Computed values

r2SCAN meta-GGA run on AuRuTe₄ (P2/m, #10), no spin finished: formation enthalpy = -0.18 eV atom⁻¹
r2SCAN meta-GGA run on Sr₆Ca₂Co₅Fe₃O₂₄ (P2, #3) finished: formation enthalpy = -2.07 eV atom⁻¹
r2SCAN meta-GGA run on Gd₂HgS₄ (Fd3̄m, #227) finished: formation enthalpy = -1.72 eV atom⁻¹
r2SCAN meta-GGA run on weberite-type calcium pyroantimonate finished: formation enthalpy = -2.36 eV atom⁻¹
r2SCAN meta-GGA run on Ni7Sn (P-6m2) finished: formation enthalpy = 0.02 eV atom⁻¹
HSE06 hybrid DFT run on zinc cyanamide (I4̄2d, #122) finished: formation enthalpy = -0.09 eV atom⁻¹
r2SCAN meta-GGA run on FeNiPt₆ (P4/mmm, #123) finished: formation enthalpy = -0.20 eV atom⁻¹
r2SCAN+rVV10 run on rubidium lead bromide (Cmcm, #63) finished: formation enthalpy = -1.45 eV atom⁻¹
HSE06 hybrid DFT run on RbTlSiS₃ (C2/m, #12) finished: formation enthalpy = -0.96 eV atom⁻¹
r2SCAN meta-GGA run on NaErP₂S₆ (P1̄, #2) finished: formation enthalpy = -1.08 eV atom⁻¹
r2SCAN meta-GGA run on Ga₂Al₂SiO₈ (C2/m, #12) finished: formation enthalpy = -2.72 eV atom⁻¹
r2SCAN meta-GGA run on Pd₃Pb₂As (Cmc2₁, #36) finished: formation enthalpy = -0.36 eV atom⁻¹
r2SCAN meta-GGA run on Cs₄Au₇Sn₂ (R3̄m, #166) finished: formation enthalpy = -0.42 eV atom⁻¹
r2SCAN+rVV10 run on LaCuGe2 (Cmcm) finished: formation enthalpy = -0.70 eV atom⁻¹
r2SCAN0 run on Ba₁₁Sr₄MgO₁₆ (I4/mmm, #139) finished: formation enthalpy = -2.72 eV atom⁻¹
r2SCAN meta-GGA run on Y₃CuSi₂ (Pnma, #62) finished: formation enthalpy = -0.73 eV atom⁻¹
r2SCAN+rVV10 run on beta1-potassium hexafluorouranate(IV) finished: formation enthalpy = -3.69 eV atom⁻¹
r2SCAN meta-GGA run on KNa₃Li₁₂Si₄O₁₆ (I4/m, #87) finished: formation enthalpy = -2.51 eV atom⁻¹
r2SCAN meta-GGA run on HfCl4 (P2/c) finished: formation enthalpy = -2.11 eV atom⁻¹; vs experiment: formation enthalpy -237 kcal/mol, or -2.06 eV/atom (298 K)
r2SCAN meta-GGA run on Y₈Sc₂₃TcO₄₈ (P2, #3) finished: formation enthalpy = -3.74 eV atom⁻¹
r2SCAN meta-GGA run on Fe3Rh3Sn2 (Pmmm) finished: formation enthalpy = -0.19 eV atom⁻¹
r2SCAN+rVV10 run on K₂ZrTe₃ (P2₁/c, #14) finished: formation enthalpy = -1.21 eV atom⁻¹
r2SCAN meta-GGA run on Zr₄Pt₂C (Fd3̄m, #227) finished: formation enthalpy = -1.01 eV atom⁻¹
HSE06 hybrid DFT run on magnesium zirconate (R3c, #161) finished: formation enthalpy = -3.24 eV atom⁻¹
r2SCAN meta-GGA run on Zr₄Co₄Si₇ (I4/mmm, #139) finished: formation enthalpy = -0.77 eV atom⁻¹
r2SCAN+rVV10 run on Zn₇P₁₀ (Fdd2, #43) finished: formation enthalpy = -0.24 eV atom⁻¹
r2SCAN meta-GGA run on NiTi₄V₇O₂₈ (R3, #146) finished: formation enthalpy = -2.52 eV atom⁻¹
r2SCAN+rVV10 run on N2O4 (P21/c) finished: formation enthalpy = -0.23 eV atom⁻¹
r2SCAN meta-GGA run on Pd₆SnBi₂ (I4mm, #107) finished: formation enthalpy = -0.35 eV atom⁻¹
r2SCAN+rVV10 run on germanium monoxide (P4/nmm, #129) finished: formation enthalpy = -1.13 eV atom⁻¹; vs experiment: GeO (phase not stated): formation enthalpy -261.9 kJ/mol (298.15 K, brown form)
r2SCAN+rVV10 run on TlBaVO₄ (Pnma, #62) finished: formation enthalpy = -2.63 eV atom⁻¹
r2SCAN meta-GGA run on Zr5Se (C2/m) finished: formation enthalpy = -0.32 eV atom⁻¹